Computed values

SevenNet-0 (machine-learned potential) predicts that Ir1 Ni5 (Cmmm, orthorhombic) has an enthalpy of formation of 0.0 eV per atom.